Within LDA, Cu2HgSiTe4 [#39] is found to have a calculated band gap of 0.15 eV.